{"formula": "Al1 Mn1 Y1", "sg": "Imma", "xc": "r²SCAN", "reflectance (450 nm) [%]": 47, "reflectance (550 nm) [%]": 50, "reflectance (633 nm) [%]": 56, "reflectance (650 nm) [%]": 56}
{"formula": "B1 Ga1 Ni3", "sg": "P63/mmc", "xc": "r²SCAN", "reflectance (450 nm) [%]": 39, "reflectance (550 nm) [%]": 43, "reflectance (633 nm) [%]": 47, "reflectance (650 nm) [%]": 49}
{"formula": "Ag6 La2 Y1", "sg": "P6/mmm", "xc": "r²SCAN", "reflectance (450 nm) [%]": 49, "reflectance (550 nm) [%]": 61, "reflectance (633 nm) [%]": 70, "reflectance (650 nm) [%]": 72}
{"formula": "MoMnIr6", "sg": "P4/mmm", "xc": "r²SCAN", "reflectance (450 nm) [%]": 68, "reflectance (550 nm) [%]": 68, "reflectance (633 nm) [%]": 68, "reflectance (650 nm) [%]": 68}